DFT results

| crystal | functional | remark | log10 of the desorption rate constant in s⁻¹ (200 °C) | log10 of the desorption rate constant in s⁻¹ (300 °C) | log10 of the desorption rate constant in s⁻¹ (400 °C) |
|---|---|---|---|---|---|
| AlCl₃ adsorbed on the Mo(321) surface | detailed balance with unit sticking on rev-vdW-DF2 | this method missed its lab check on binding energies; some starts fell apart, so it may be short-lived | -20.0 | -13.7 | -9.2 |